DFT results

rev-vdW-DF2 predicts that the reaction Ru(chd)(CO)3* → Ru(chd)(CO)2* + CO* on Ru(10-15) precovered with 11.8 H per nm² (1.69 nm² cell, chd: 1,3-cyclohexadiene) (remark: this method missed its lab check on clean surfaces' barriers; no saddle, as the path falls straight to the products; the top lies below the separated reactants or products) has an energy of the proposed path's top relative to the gas-phase reactant of -2.49 eV.